Simulation summary

Compound, Space group, Case, Theory, Remark, Result
ordered Ba₀.₅Sr₀.₅Te, P4/mmm, -, r2SCAN+D3(BJ), -, maximum phonon frequency at Γ (simulation cell) 122.6 cm^-1; ΔE_mix vs. Fm3̄m BaTe and Fm3̄m SrTe 25.29 meV atom⁻¹
Zn2PCl, P3m1, -, PBE+D3(BJ), -, a-axis lattice constant 3.954 angstrom; unit-cell parameter c 6.542 angstrom; density ρ 3.696 g/cc; average nearest-neighbor distance 2.337 angstrom; average bond length from Cl to its 3 closest atoms 2.554 angstrom
Bi2SbSe3, P-3m1, "Pb substituting for Sb, 1 in 4", DFT (LDA), -, DOS within ~0.4 eV of EF 0.527 states/eV per atom
ZrSiTe, P4/nmm, -, PET-MAD-S 1.6 (machine-learned potential), doubtful: it relaxed to a cell whose proportions differ from the given one's by over 8%, formation energy -0.9 eV per atom
ordered Na₀.₅Li₀.₅O₄Cl, Amm2, -, DFT-PBE, -, a-axis lattice constant 6.983 angstrom; b-axis length 6.811 angstrom; unit-cell parameter c 6.920 angstrom; density ρ 2.309 g/cc; average nearest-neighbor distance 1.595 angstrom; smallest interatomic separation 1.452 angstrom
IrO2, P42/mnm, "neutral Ir vacancy, 24-atom cell, Ir-rich", SevenNet-l3i5 (machine-learned potential), -, defect formation energy 3.1 eV
ordered Cd₀.₅Zn₀.₅Al₂O₄, Cm, "neutral point defect V_Al (site 2 of 4), 28-atom supercell, elemental reference states", DFT-PBEsol, -, defect formation energy 10.8 eV
GeNiSi, F-43m, -, AM05, -, DOS within ~0.2 eV of EF 0.336 states/eV per atom; mean carrier speed at the Fermi energy 7.794 10⁵ m/s
TiSnS2Se2, P2/m, "sheet, 1 layer", optB86b-vdW, -, DOS within ~0.2 eV of EF 0.221 states/eV per atom
AlSrGeH(112̄0) surface, P3m1, 8.5 Å thick, HSE06@PBE, -, computed bandgap energy 1.0 eV
ordered Mg₀.₅Zn₀.₅O, P4̄m2, -, PBE+D3, -, ΔE_mix vs. F4̄3m ZnO and F4̄3m MgO -10.96 meV atom⁻¹
ordered InSb₀.₂₅As₀.₇₅, P4̄3m, -, PBE+D3(BJ), -, V/N 30 A^3/atom